Calculated properties

| crystal | symmetry | method | result |
|---|---|---|---|
| Hf3PdAl3Si2 | P-62m | r²SCAN | quadrupole coupling size (Pd) 37.1 MHz; highest NQR line (Pd) 11.1 MHz; field gradient Vzz (Al) -1.31 ×10²¹ V/m²; field gradient's asymmetry (Al) 0.53; quadrupole coupling size (Al) 4.66 MHz; highest NQR line (Al) 1.33 MHz |
| CuZn2AsO6 | C2/c | r²SCAN | quadrupole coupling size (Zn) 9.78 MHz; highest NQR line (Zn) 2.83 MHz; field gradient Vzz (As) 6.13 ×10²¹ V/m²; field gradient's asymmetry (As) 0.07; quadrupole coupling size (As) 46.1 MHz; highest NQR line (As) 23.1 MHz |
| Ti4MnN2 | Cmcm | r²SCAN | quadrupole coupling size (N) 0.146 MHz; highest NQR line (N) 0.142 MHz |
| Zr3Ti3NiAs2 | P-62m | r²SCAN | quadrupole coupling size (Ti) 10.0 MHz; highest NQR line (Ti) 2.01 MHz; field gradient Vzz (Ni) 4.59 ×10²¹ V/m²; field gradient's asymmetry (Ni) 0.00; quadrupole coupling size (Ni) 18.0 MHz; highest NQR line (Ni) 8.99 MHz |
| MgTi2Pt2CuZn2 | P-4m2 | r²SCAN | quadrupole coupling size (Ti) 0.617 MHz; highest NQR line (Ti) 0.129 MHz; field gradient Vzz (Cu) 1.10 ×10²¹ V/m²; field gradient's asymmetry (Cu) 0.00; quadrupole coupling size (Cu) 5.86 MHz; highest NQR line (Cu) 2.93 MHz |
| Ga2Al2Sb2O9 | Pbam | r²SCAN | quadrupole coupling size (Al) 2.45 MHz; highest NQR line (Al) 0.680 MHz; field gradient Vzz (Sb) -37.2 ×10²¹ V/m²; field gradient's asymmetry (Sb) 0.05; quadrupole coupling size (Sb) 489 MHz; highest NQR line (Sb) 147 MHz |
| KNa2BO3 | Pmmn | r²SCAN | quadrupole coupling size (Na) 2.11 MHz; highest NQR line (Na) 1.10 MHz; field gradient Vzz (B) 2.65 ×10²¹ V/m²; field gradient's asymmetry (B) 0.09; quadrupole coupling size (B) 2.60 MHz; highest NQR line (B) 1.30 MHz |
| BaSnRuO6 | P-31c | r²SCAN | quadrupole coupling size (O) 4.53 MHz; highest NQR line (O) 1.31 MHz |